First-principles data

Task: estimate the LDA result for trigonal Co2PtNi3 (P3m1, no. 156) (remark: doubtful: it includes the strain energy of another functional's geometry).
Answer: energy of formation 0.08 eV/atom

Q: What does PET-OMat-S (machine-learned potential) give for monoclinic Ni2ZrTi (Pm, no. 6) (periodic 3/3 multilayer)?
A: The energy of formation is -0.41 eV/atom.

Q: What does LDA give for scheelite-type calcium molybdate (I41/a, no. 88) (remark: doubtful: it includes the strain energy of another functional's geometry)?
A: The energy of formation is -2.89 eV/atom.
When it is measured, the formation enthalpy is -369.5 kcal/mol (298 K).

Q: What does MACE-MPA-0 (machine-learned potential) give for trigonal YLuTa2N4 (P-3m1, no. 164) (periodic 1/1 multilayer)?
A: The energy of formation is -1.58 eV/atom.

Task: estimate the PBEsol result for monoclinic TaAs2 (tantalum diarsenide) (C2/m, no. 12).
Answer: energy of formation -0.52 eV/atom

Q: What does LDA give for Mo2SiGe3 (Amm2) (remark: doubtful: it includes the strain energy of another functional's geometry)?
A: The energy of formation is -0.30 eV/atom.

Q: What does RPA@r2SCAN give for tetragonal Co2TiSi2 (I4/mmm, no. 139)?
A: The energy of formation is -0.48 eV/atom.

Q: What does PET-OMat-S (machine-learned potential) give for HfZrNi2Au2Al2 (P3m1) (1 + 1 superlattice)?
A: The energy of formation is -0.60 eV/atom.

Task: estimate the MACE-MPA-0 (machine-learned potential) result for trigonal TiNbC (P-3m1, no. 164) (periodic 4/4 multilayer).
Answer: energy of formation -0.59 eV/atom

Q: What does r2SCAN+D3(BJ) give for tetragonal HfTiV6 (P4mm, no. 99) (periodic 1/1 multilayer)?
A: The energy of formation is 0.06 eV/atom.

Task: estimate the PBEsol result for tetragonal MnPd4Ni3 (I4/mmm, no. 139).
Answer: energy of formation -0.04 eV/atom

Task: estimate the LDA result for orthorhombic Au4AgIn (Cmmm, no. 65) (remark: doubtful: it includes the strain energy of another functional's geometry).
Answer: energy of formation -0.07 eV/atom

Q: What does HSE06 give for tetragonal SnGeSi2C2 (I-4m2, no. 119) (periodic 1/1 multilayer) (remark: doubtful: it includes the strain energy of another functional's geometry)?
A: The energy of formation is 0.49 eV/atom.

Q: What does PBEsol give for MgCdSc4O2 (R-3m) (2 + 2 superlattice)?
A: The energy of formation is -1.60 eV/atom.

Q: What does SevenNet-l3i5 (machine-learned potential) give for triclinic Ru2P2SeS (P-1, no. 2) (periodic 4/4 multilayer)?
A: The energy of formation is -0.53 eV/atom.

Task: estimate the PBEsol result for trigonal Li2LaYCu4P4 (P-3m1, no. 164) (periodic 2/2 multilayer).
Answer: energy of formation -0.86 eV/atom